optB88-vdW run on (010)-oriented orthorhombic ScRh6Ga5 surface [Cmmm], 19.2-Å-thick slab finished: workfunction = 5.1 eV
DFT (PBEsol) run on monoclinic Pd5Sn [C2/m] finished: volume = 15 Å3/atom
DFT (PBEsol) run on tetragonal Ti2MnRh2CoAl2 [P-4m2], Fe on the Co site, substitution level 1/4 finished: substitution energy E_sub = 0.3 eV
MACE-MPA-0 (machine-learned potential) run on CaAs2 [P21/m] finished: G_VRH = 26.14 GPa, modulus of elasticity (Hill average) = 66.37 GPa, isotropic Poisson ratio (VRH) = 0.269, longitudinal sound velocity v_l (polycrystalline) = 4.251 km/s, aggregate shear-wave velocity V_S = 2.388 km/s, Θ_D (elastic) = 278.5 K
optB86b-vdW run on (010)-oriented orthorhombic V2Ru2Ga surface [Cmcm], 10.6-Å-thick slab (remark: doubtful: it includes the strain energy of another functional's geometry) finished: γ_surf = 3.4 J m-2
vdW-DF3-opt1 run on 1T-PtS2 [P-3m1], Be on the Pt site, substitution level 1/9 finished: calculated HOMO-LUMO gap = 0.000 eV
r2SCAN+D4 run on tetragonal ordered K0.5Na0.5AlSi [P4mm] finished: calculated HOMO-LUMO gap = 0.000 eV
hybrid DFT (HSE06) run on (010)-oriented monoclinic KCNSe surface [P21/c], 7.5-Å-thick slab finished: calculated E_g = 4.7 eV
vdW-DF-C09 run on LaCN2F [Cmcm], P substituting for N, 1 in 20 (remark: doubtful: it includes the strain energy of another functional's geometry) finished: substitution energy E_sub = 3.8 eV
hybrid DFT (HSE06) run on monoclinic Mg2Au3Ag4 [C2/m] finished: density of states within about 0.2 eV of the Fermi energy = 0.208 states/eV per atom
DFT-LDA run on orthorhombic LaYO3 (remark: doubtful: it includes the strain energy of another functional's geometry) finished: heat of formation = -3.9 eV per atom
hybrid DFT (HSE06) run on NiZnAs [P4/nmm], neutral Zn-on-Ni antisite, 24-atom cell finished: density of states within about 0.4 eV of the Fermi energy = 0.248 states/eV per atom
PET-OMAD-S (machine-learned potential) run on tetragonal Y5IrZn4 [P4/mmm], neutral antisite Zn on the Y sublattice (site 3 of 3), pure-element reservoirs, 40-atom supercell finished: formation energy E_f = 1.4 eV
r2SCAN+SOC run on (110)-oriented orthorhombic HfTi2AlN surface [Cmcm], 8.9-Å-thick slab finished: density of states within about 0.2 eV of the Fermi energy = 0.841 states/eV per atom
hybrid DFT (HSE06) run on rhombohedral ordered GeSe0.5Te0.5 [R3m], Bi on the Te site, substitution level 1/7 finished: calculated maximum gap around the Fermi energy = 0.508 eV, calculated HOMO-LUMO gap = 0.000 eV
N12 run on (001)-oriented tetragonal SrMgZn surface [P4/nmm], 8.0-Å-thick slab (remark: doubtful: it includes the strain energy of another functional's geometry) finished: γ_surf = 0.4 J m-2